According to EAM (force field), FeCo4Ni2Pd (space group #6) has a shear modulus (Hill average) of 56.45 GPa, a Young's modulus (Hill average) of 151.8 GPa, a Poisson's ratio (Hill average) of 0.345, a longitudinal speed of sound in a polycrystal of 5.103 km/s, a transverse speed of sound in a polycrystal of 2.485 km/s and an elastic Debye temperature of 366.1 K. At the MACE-MPA-0 (machine-learned potential) level, TaNi7 (space group #187) shows an elastic constant C44 of 64.17 GPa, a Poisson's ratio (Hill average) of 0.338, a longitudinal speed of sound in a polycrystal of 5.371 km/s, a transverse speed of sound in a polycrystal of 2.657 km/s and an elastic Debye temperature of 391.3 K. At the SevenNet-0 (machine-learned potential) level, LaGaH4F2 (space group #139) shows a formation energy of -1.15 eV/atom. At the MS1 level, ScInGaAlO6 (space group #146) shows a volume of 10.5 Å³/atom.